Computed values

Formula; Symmetry; Theory; Remark; Energy relative to the composition-weighted average of SrSe and SrS in their Fm-3m forms [meV atom⁻¹]
ordered SrSe₀.₇₅S₀.₂₅; Pm-3m; HSE03; doubtful: it includes the strain energy of another functional's geometry; 10.51